Simulation summary

formula; symmetry; theory; remark; result
Fe2Ni3; No. 71; PET-OMat-S (machine-learned potential); -; "shear modulus (VRH average) 81.81 GPa; Young's modulus (Voigt–Reuss–Hill average) 213.6 GPa; VRH Poisson's ratio 0.305; longitudinal acoustic velocity (polycrystalline average) 5.835 km/s; S-wave velocity of the polycrystalline material 3.088 km/s; Debye temperature Θ_D from the average sound velocity 460.1 K"
MoGeSi; No. 107; PET-OMAD-S (machine-learned potential); -; "shear modulus (VRH average) 141.8 GPa; Young's modulus (Voigt–Reuss–Hill average) 339.2 GPa; elastic stiffness constant C11 338.9 GPa; elastic stiffness constant C12 109.5 GPa; elastic stiffness constant C13 91.72 GPa; elastic stiffness constant C33 412.1 GPa"
ZrGeSi4N8; Pm; GFN1-xTB (tight binding); doubtful: the cell is unstable against strain in DFT; "shear modulus (VRH average) 56.27 GPa; Young's modulus (Voigt–Reuss–Hill average) 145.7 GPa; VRH Poisson's ratio 0.295; longitudinal acoustic velocity (polycrystalline average) 7.048 km/s; S-wave velocity of the polycrystalline material 3.803 km/s; Debye temperature Θ_D from the average sound velocity 554.6 K"
Al2InGaN4; No. 6; PET-MAD-S 1.6 (machine-learned potential); -; "shear modulus (VRH average) 102.3 GPa; Young's modulus (Voigt–Reuss–Hill average) 259.2 GPa; ΔH_mix relative to In3GaN4 (Pm) and Al3GaN4 (Pm) 35.68 meV/atom; VRH Poisson's ratio 0.267; empirically estimated Vickers hardness 15.44 GPa; longitudinal acoustic velocity (polycrystalline average) 7.890 km/s"
Na4Ag4SeSTe2; No. 107; DFT (PBEsol); -; "shear modulus (VRH average) 15.73 GPa; Young's modulus (Voigt–Reuss–Hill average) 41.47 GPa; highest Γ-point phonon frequency of the simulation cell 196.3 cm^-1; ΔH_mix relative to Na2Ag2SeTe (P4mm) and Na2Ag2STe (P4mm) 0.575 meV/atom; VRH Poisson's ratio 0.318; longitudinal acoustic velocity (polycrystalline average) 3.285 km/s"
AuCuSb2; No. 164; PET-OMAD-S (machine-learned potential); -; "shear modulus (VRH average) 23.86 GPa; Young's modulus (Voigt–Reuss–Hill average) 65.84 GPa; elastic stiffness constant C11 121.0 GPa; elastic stiffness constant C12 77.12 GPa; elastic stiffness constant C13 69.46 GPa; elastic stiffness constant C33 148.9 GPa"
Sn3Ge2Si; P3m1; PET-OMAD-S (machine-learned potential); -; "shear modulus (VRH average) 25.11 GPa; Young's modulus (Voigt–Reuss–Hill average) 64.84 GPa; elastic stiffness constant C11 90.13 GPa; elastic stiffness constant C12 34.54 GPa; elastic stiffness constant C13 30.33 GPa; elastic stiffness constant C33 94.78 GPa"
Cs2PtClF5; No. 107; PET-MAD-S 1.6 (machine-learned potential); -; "shear modulus (VRH average) 7.91 GPa; Young's modulus (Voigt–Reuss–Hill average) 20.26 GPa; highest Γ-point phonon frequency of the simulation cell 564.6 cm^-1; VRH Poisson's ratio 0.280; longitudinal acoustic velocity (polycrystalline average) 2.283 km/s; S-wave velocity of the polycrystalline material 1.262 km/s"
Ti4CN3; Pmmm; GFN1-xTB (tight binding); -; "shear modulus (VRH average) 114.4 GPa; Young's modulus (Voigt–Reuss–Hill average) 296.9 GPa"
MgZnO2; Cmmm; MACE-MPA-0 (machine-learned potential); -; "shear modulus (VRH average) 29.01 GPa; Young's modulus (Voigt–Reuss–Hill average) 79.65 GPa; VRH Poisson's ratio 0.373; longitudinal acoustic velocity (polycrystalline average) 6.024 km/s; S-wave velocity of the polycrystalline material 2.713 km/s; Debye temperature Θ_D from the average sound velocity 389.2 K"
Fe6AsP2; No. 174; PET-OMat-S (machine-learned potential); -; "shear modulus (VRH average) 82.28 GPa; Young's modulus (Voigt–Reuss–Hill average) 216.5 GPa; highest Γ-point phonon frequency of the simulation cell 434.8 cm^-1; ΔH_mix relative to Fe2P (P-62m) and Fe2As (P-62m) -8.321 meV/atom"
Pb3S2Se; I4/mmm; DFT (PBEsol); -; "shear modulus (VRH average) 30.92 GPa; Young's modulus (Voigt–Reuss–Hill average) 78.63 GPa; elastic stiffness constant C11 96.84 GPa; elastic stiffness constant C12 61.07 GPa; elastic stiffness constant C13 13.99 GPa; elastic stiffness constant C33 144.8 GPa"
Ga2AsBi; No. 156; PET-OMat-S (machine-learned potential); -; "shear modulus (VRH average) 18.38 GPa; Young's modulus (Voigt–Reuss–Hill average) 48.26 GPa; elastic stiffness constant C11 74.76 GPa; elastic stiffness constant C12 34.21 GPa; elastic stiffness constant C13 20.01 GPa; elastic stiffness constant C33 89.09 GPa"
YHf2B6; R-3m; PET-OMAD-S (machine-learned potential); -; "shear modulus (VRH average) 192.2 GPa; Young's modulus (Voigt–Reuss–Hill average) 440.9 GPa; highest Γ-point phonon frequency of the simulation cell 753.2 cm^-1; ΔH_mix relative to YB2 (P6/mmm) and HfB2 (P6/mmm) 7.651 meV/atom; VRH Poisson's ratio 0.147; longitudinal acoustic velocity (polycrystalline average) 7.151 km/s"
NbAl12; No. 204; PET-OMAD-S (machine-learned potential); -; "shear modulus (VRH average) 34.68 GPa; Young's modulus (Voigt–Reuss–Hill average) 92.36 GPa; elastic stiffness constant C11 146.1 GPa; elastic stiffness constant C12 64.21 GPa; elastic stiffness constant C44 31.02 GPa; VRH Poisson's ratio 0.332"
TaSiC2; No. 186; PET-MAD-S 1.6 (machine-learned potential); -; "shear modulus (VRH average) 93.31 GPa; Young's modulus (Voigt–Reuss–Hill average) 243.3 GPa; elastic stiffness constant C11 352.4 GPa; elastic stiffness constant C12 94.56 GPa; elastic stiffness constant C13 161.1 GPa; elastic stiffness constant C33 323.7 GPa"